Simulation summary

We ran rev-vdW-DF2 on atomic O adsorbed on Ir(111) precovered with 7.4 O per nm² (1.61 nm² cell) and found that its total net Bader charge summed over the adsorbate atoms is -0.74 e, its Δφ on adsorption is 0.06 eV and its wavenumber of the stiffest harmonic adsorbate mode is 502 cm^-1.

We ran binary-encounter-Bethe (BEB) theory on Hartree-Fock orbitals with an ωB97M-V threshold on gaseous ZnMe(iBu) (name: isobutyl(methyl)zinc) (remark: not checked against measurements) and found that its total electron-impact ionization cross section at 10 eV is 0.191 Å², its total electron-impact ionization cross section at 12 eV is 0.604 Å², its total electron-impact ionization cross section at 15 eV is 2.12 Å², its total electron-impact ionization cross section at 20 eV is 5.76 Å², its total electron-impact ionization cross section at 30 eV is 11.1 Å² and its total electron-impact ionization cross section at 50 eV is 15.6 Å².

When an interstitial C atom (C_i) in quartz (SiO2) (#154) is calculated with hybrid DFT (HSE06) (remark: a lower state may be missing; the carriers may be the host's own; a charge may not be stable; this method missed its lab check), the upper limit of the stable charge-state range is 4 e.

We ran ωB97M-V/C-PCM//B3LYP-D4 on the aqueous oxidation of the Si-H bond of Si(GeH3)F2-H (a cluster model of SiGe) by H2O2 (3 further explicit waters, etchant at 1 mol/L, multistep oxidation) (remark: this method missed its lab check) and found that its Gibbs free energy of association of the separated reactants into the reactant complex at 25 °C is 25.9 kJ mol⁻¹, its G_rel of the Si–O bond-forming, H-transfer transition state TS1 (25 °C, zero at separated reactants) is 38.8 kJ mol⁻¹, its ΔG of the adduct intermediate with respect to the separate reactants at 25 °C is 43.9 kJ mol⁻¹ and its relative Gibbs energy of the post-reaction complex (25 °C, separated reactants as zero) is -434.2 kJ mol⁻¹.

We ran DFT (r2SCAN) on an isolated [111] nanowire with a diameter of 1.31 nm, made of Au (#225) (55 atoms per period) (remark: not checked against measurements) and found that its energy per atom relative to the bulk crystal at 0 K is 0.365 eV atom⁻¹ and its excess energy normalized by the nominal surface area at 0 K is 1.09 J/m².

When m-phase Hf0.5Zr0.5O2 (P21/c) with a titanium content of 3.12% of all cations (fully relaxed Zr16Hf15TiO64 supercell, one special quasi-random structure) is calculated with r²SCAN+rVV10, the effective coordination number around O is 3.4 and the mean bond distance of O to its bonded neighbours is 2.130 Å.

When AlH2(CH3)* → AlH(CH3)* + H* on the Al-terminated Al3Ta(110) surface is calculated with r²SCAN+rVV10//rev-vdW-DF2 (remark: the same calculation in rev-vdW-DF2 missed its lab check; the top lies below the separated reactants or products), the intrinsic activation energy of the surface step, from the adsorbed reactant is 0.73 eV and the E_a,app (from the gas-phase reactant) is -1.73 eV.

We ran r²SCAN+rVV10 on NH3 on Si(110) whose top Si atoms each carry one H (adsorbed as the whole molecule, 0.80 per square nanometre) and found that its adsorption-induced deformation energy of the surface is 0.01 eV, its ΔE_def of the adsorbate is 0.00 eV, its interaction energy of the deformed adsorbate and surface is -0.17 eV, its nonlocal dispersion contribution to the adsorption energy is -0.08 eV, its ZPE change on adsorption is 0.03 eV and its maximum adsorbate vibrational wavenumber (harmonic approximation) is 3587 cm^-1.

We ran optB88-vdW//rev-vdW-DF2 on the reaction ring-C6* → chain-C6* on Al-terminated RuAl(100) (chain-C6: a chain of bare carbon atoms, ring-C6: a ring of bare carbon atoms) (remark: not checked against measurements) and found that its ΔE of reaction with adsorbates at infinite separation is -1.85 eV.

When CsCl-type IrAl is calculated with r²SCAN + Boltzmann transport (remark: this method missed its lab check), the intrinsic (phonon-limited) resistivity ρ at 295 K is 3.15 μΩ·cm, the intrinsic (phonon-limited) resistivity ρ at 373 K is 4.15 μΩ·cm and the intrinsic (phonon-limited) resistivity ρ at 673 K is 7.70 μΩ·cm.

When zinc blende GaN with Mg on 12.5% of the cation sites and Zr on 12.5% of the cation sites (stress-free, one quasi-random Ga36Mg6Zr6N48 cell) is calculated with r²SCAN+rVV10 (remark: not checked against measurements), the ΔE relative to wurtzite is 19.6 meV per formula unit.

When interstitial W in wurtzite GaN (P63mc) (net spin 2 μB at charge +2 and 1 μB at charge +1, in a metastable form at charge +2) is calculated with hybrid DFT (HSE06) (remark: other motions may carry the capture; the carrier changes its orbital on the way; such barriers missed their lab check, and real ones can be far lower), the Marcus barrier for hole capture in charge state +1 is 0.40 eV.

We ran transition-state theory on r²SCAN+rVV10 on the reaction Mo(PhEt)2 → C16H19Mo* + H* (by C-H scission, on the surface's metal atoms; Mo(PhEt)2 = bis(ethylbenzene)molybdenum) at a full inhibitor layer of butanethiol (bound by BuSH → C4H9S* + ½ H2; 5.6 per nm²) on bare TiN(100) slab (1.78 nm² slab cell, gas phase at 10 Pa) (remark: not checked against measurements; from a constrained structure, not a true saddle; its electronic state is in doubt; the inhibitors move aside, over an unknown barrier; the reference layer relaxed to a lower form; with estimated vibrations) and found that its Arrhenius activation energy at 250 °C, relative to the adsorbed state is 4.42 eV, its lg(A/s⁻¹) for the forward reaction of the adsorbed reactant, T = 250 °C is 12.8 and its log10(k/s⁻¹) from the adsorbed state at 250 °C is -29.8.

We ran rev-vdW-DF2 on Zn-substituted NiSi2(111) (Si-terminated, one Si → Zn, site depth 4.6 Å) (remark: this method missed its lab check on pure metals) and found that its formation energy of substitutional Zn on the Si site (referenced to the elemental solids) is -0.30 eV.

We ran LAK on r²SCAN geometries on an In atom (neighbours O at 2.06, 2.12, 2.16, 2.18 and 2.29 Å; nearest metal In at 3.07 Å; 2.04 Å from the defect) with the most spin in its sphere at an O vacancy (charge +1; the missing O was bonded to 3 In and 1 Zn; nearest metals In at 2.0 Å, Zn at 2.1 Å, In at 2.3 Å, In at 2.3 Å and In at 3.7 Å) in amorphous indium gallium zinc oxide with an atomic ratio of In:Ga:Zn = 2:1:1 (remark: not checked against measurements; a learned potential made the glass; it may ionize in a larger cell; the isotropic part lacks core polarization; this form is never the stable one in HSE06) and found that its isotropic part of the ¹¹⁵In hyperfine tensor is 1252 MHz, its ¹¹⁵In HFCC (smallest-magnitude principal component) is 1210 MHz, its intermediate-magnitude principal value of the ¹¹⁵In hyperfine tensor is 1211 MHz and its strongest principal hyperfine coupling to the indium-115 nucleus is 1334 MHz.

We ran r²SCAN on HSE06 geometries on C incorporated on the Si sublattice neighboring C incorporated on the Si sublattice (C_Si–C_Si) in beta-Si3N4 (charge -1, spin 1/2, about C1 symmetry, nucleus: Si with 4 N at 1.72 to 1.74 Å, 2.58 Å from the atom with the most spin) (remark: this charge is never the stable one) and found that its spin density integrated over the atom's Voronoi cell is 0.031 electrons.